Simulation summary

[r²SCAN] a-In-Ga-O (cation ratio In:Ga = 1:2), O atom (bonded to 1 In and 2 Ga; 3.71 Å from the defect) at interstitial H (charge +1; as a hydroxyl; nearest metals Ga at 2.4 Å, In at 2.8 Å, Ga at 2.8 Å, In at 3.0 Å and Ga at 3.1 Å) (remark: such values missed their lab check; a learned potential made the glass): quadrupole coupling C_Q of ¹⁷O = 5.62 MHz, field-gradient asymmetry η = 0.66
[LAK with a full core hole on r2SCAN geometries] a-In-Ga-O (cation ratio In:Ga = 3:1), O atom (neighbours In at 2.13 Å (which has 6 O), In at 2.14 Å (5 O), In at 2.19 Å (6 O), In at 2.20 Å (7 O)), defect-free, quenched sample 7, 1 eV broadening, energy scale calibrated to ZnO's measured peak (remark: such values missed their lab check; a learned potential made the glass): onset of the O K-edge absorption (where the cross-section reaches 0.25 Mb) = 531.83 eV, centroid of the O K-edge absorption (over 528 to 548 eV) = 538.47 eV, peak energy of the O K-edge absorption (1st of 3 peaks) = 533.6 eV, peak energy of the O K-edge absorption (2nd of 3 peaks) = 538.2 eV, peak energy of the O K-edge absorption (3rd of 3 peaks) = 542.0 eV